Calculated properties

With v2-sregTM, we obtain for cubic W3Au [No. 223] (+1.6% uniaxial strain along [111]) (remark: doubtful) a density of states within about 0.2 eV of the Fermi level of 0.626 states/eV per atom.